DFT results

* TiAl5TaRe2 (Cm, No. 8): PET-OMat-S (machine-learned potential) (remark: without LO-TO splitting) highest zone-center phonon frequency 357 cm-1
* PbGe8Si3 (P3m1, No. 156): GFN1-xTB (tight binding) (remark: without LO-TO splitting) highest zone-center phonon frequency 362 cm-1
* MoIr2Co (Amm2): MACE-MPA-0 (machine-learned potential) (remark: without LO-TO splitting) highest zone-center phonon frequency 197 cm-1
* Sc2PBi (P63/mmc, No. 194): DFT (PBEsol) (remark: without LO-TO splitting) highest zone-center phonon frequency 339 cm-1
* Ti3Cu5Al2 (P4/mmm): SevenNet-0 (machine-learned potential) (remark: without LO-TO splitting) highest zone-center phonon frequency 234 cm-1
* Cu4Ag5 (I4/mmm, No. 139): EAM (force field) (remark: without LO-TO splitting) highest zone-center phonon frequency 186 cm-1
* MoCo4Al5 (P4/mmm, No. 123): HSE06 hybrid DFT (remark: without LO-TO splitting) highest zone-center phonon frequency 449 cm-1
* BaBi2S4 (Cmcm, No. 63): PET-MAD-S 1.6 (machine-learned potential) (remark: without LO-TO splitting) highest zone-center phonon frequency 295 cm-1
* PbBi2O4 (C2/m, No. 12): MACE-MPA-0 (machine-learned potential) (remark: without LO-TO splitting) highest zone-center phonon frequency 456 cm-1
* In2WO6 (I-42m): MACE-MPA-0 (machine-learned potential) (remark: without LO-TO splitting) highest zone-center phonon frequency 926 cm-1
* Rh4NiCu5 (P3m1): MACE-MPA-0 (machine-learned potential) (remark: without LO-TO splitting) highest zone-center phonon frequency 242 cm-1
* Ni3Bi (I4/mmm): DFT (PBEsol) (remark: without LO-TO splitting) highest zone-center phonon frequency 220 cm-1
* Cu7Tl (Fm-3m, No. 225): GFN1-xTB (tight binding) (remark: without LO-TO splitting) highest zone-center phonon frequency 151 cm-1
* Tl3Bi3Te5Se (Cm): PET-OMAD-S (machine-learned potential) (remark: without LO-TO splitting) highest zone-center phonon frequency 122 cm-1
* ZrNi3Ge2Si2 (Pm, No. 6): HSE06 hybrid DFT (remark: without LO-TO splitting) highest zone-center phonon frequency 421 cm-1
* Nb2PbC (P63/mmc): PET-OMAD-S (machine-learned potential) (remark: without LO-TO splitting) highest zone-center phonon frequency 625 cm-1
* Hg3S2Se (P63mc): Stillinger-Weber (force field) (remark: without LO-TO splitting) highest zone-center phonon frequency 343 cm-1
* W4Ta3ReSn4 (Amm2, No. 38): PET-OMat-S (machine-learned potential) (remark: without LO-TO splitting) highest zone-center phonon frequency 193 cm-1
* CsGeO6Br (P312, No. 149): AM05 (remark: without LO-TO splitting) highest zone-center phonon frequency 661 cm-1
* Nb5Se3S (Cm, No. 8): MACE-MPA-0 (machine-learned potential) (remark: without LO-TO splitting) highest zone-center phonon frequency 295 cm-1
* Co2Ag3Cu3 (Amm2, No. 38): EAM (force field) (remark: without LO-TO splitting) highest zone-center phonon frequency 246 cm-1
* MoZn2 (Cmcm, No. 63): PET-OMat-S (machine-learned potential) (remark: without LO-TO splitting) highest zone-center phonon frequency 236 cm-1
* Al5P3As2 (C2): MACE-MPA-0+D3(BJ) (machine-learned potential) (remark: without LO-TO splitting) highest zone-center phonon frequency 420 cm-1
* MgLuCu2 (Amm2): MACE-MPA-0 (machine-learned potential) (remark: without LO-TO splitting) highest zone-center phonon frequency 198 cm-1
* Mn5Fe2Co3 (P4/mmm, No. 123): MEAM (force field) (remark: without LO-TO splitting) highest zone-center phonon frequency 250 cm-1
* BaCdZn2 (R3m): DFT (PBEsol) (remark: without LO-TO splitting) highest zone-center phonon frequency 171 cm-1
* Sr3Al3Ge2NbO14 (P321, No. 150): MACE-MPA-0 (machine-learned potential) (remark: without LO-TO splitting) highest zone-center phonon frequency 818 cm-1
* CoPt (P4/nmm, No. 129): r2SCAN meta-GGA (remark: without LO-TO splitting) highest zone-center phonon frequency 261 cm-1
* Ta6VCrMn8 (I4/mmm, No. 139): HSE06 hybrid DFT (remark: without LO-TO splitting) highest zone-center phonon frequency 350 cm-1
* Hf2Rh2GaAl (P-6m2): HSE06 hybrid DFT (remark: without LO-TO splitting) highest zone-center phonon frequency 350 cm-1
* Ba3Ni2O5 (Cmmm, No. 65): PET-OMat-S (machine-learned potential) (remark: without LO-TO splitting) highest zone-center phonon frequency 482 cm-1
* LiZnBN2 (I-4m2): DFT (PBEsol) (remark: without LO-TO splitting) highest zone-center phonon frequency 1705 cm-1